First-principles data

Y4NiRh3 (Pm) | r2SCAN | mass per unit volume: 7.18 g cm⁻³ | energy above the convex hull of competing phases: 32 meV/atom | crystal binding energy relative to isolated atoms: 5.40 eV per atom | density of states at the Fermi energy: 0.46 per eV per atom
Si2Te (P-1) | r2SCAN+U+rVV10 | mass per unit volume: 3.98 g cm⁻³ | energy above the convex hull of competing phases: 257 meV/atom
Hf27Zr26MoN54 (P-1) | PBEsol | mass per unit volume: 10.69 g cm⁻³ | energy above the convex hull of competing phases: 31 meV/atom | density of states at the Fermi energy: 0.31 per eV per atom
Ag2PdF4 (I4/mmm) | r2SCAN+rVV10 | mass per unit volume: 6.49 g cm⁻³ | energy above the convex hull of competing phases: 45 meV/atom | crystal binding energy relative to isolated atoms: 3.29 eV per atom